Simulation summary

Compound; Space group; Theory; Remark; Formation enthalpy [eV/atom]
RhPt3Cu12; P4/mmm; LDA; doubtful: it includes the strain energy of another functional's geometry; -0.07
Ir2Al8Ge; C2/m, #12; HSE06; -; -0.56
Rb4Hg2O; C2/m, #12; PBEsol; -; -0.51
Ba2CaB2Se3S3; P1, #1; r2SCAN-L; doubtful: it includes the strain energy of another functional's geometry; -1.44
Zr3Ni2Si4; C2/m; PBEsol; -; -0.93
Au7In2Ga2; C2/m, #12; r²SCAN; doubtful: it relaxed to a cell whose proportions differ from the given one's by over 8%; -0.17
ordered Al0.125In0.125Ga0.75Te0.75Se0.25; Cm, #8; OFR2; doubtful: it includes the strain energy of another functional's geometry; -0.45
ordered PbHf2.5Zr0.5O7; Pm, #6; r²SCAN; -; -3.39